Calculated properties

| formula | space group | method | magnetic moment per atom [μB/atom] |
|---|---|---|---|
| lithium metatitanate | Imm2 | r2SCAN | 0.0 |